First-principles data

Crystal; Case; Method; Remark; Transition level above valence band of amorphous InGaZn4O7 (+2/+1) [eV]
C_O near the a-Al2O3/a-InGaZn4O7 interface; at a depth of 0.3 Å in amorphous Al2O3 from interface 1; HISS; "one site in one model; one charge is only metastable; includes a wider rearrangement of the stack; the same calculation in HSE06 missed its lab check"; 3.59